DFT results

Calculations on aqueous [V(C2H4O2)(OH)(H2O)4]²⁺ (octahedral, triplet, ligand bound by 1 carboxyl O, protonated at carboxyl O; ligand, in any protonation state: acetate) with B3LYP-D4/C-PCM with 12 explicit outer waters yield a mean coordination bond length ⟨V–O(carboxyl)⟩ of 2.073 Å, a mean vanadium–oxygen distance for coordinated OH⁻ of 1.896 Å, an average vanadium–water bond length of 2.051 Å, a number of hydrogen bonds donated to outer-sphere water molecules of 9 and a hydrogen-bond number NHB (donor: outer waters, acceptor: solute) of 1.